DFT results

| formula | symmetry | theory | bulk modulus [GPa] |
|---|---|---|---|
| monoclinic Na3 O12 P1 Si2 Ti2 | Cc | r2SCAN meta-GGA | 109 |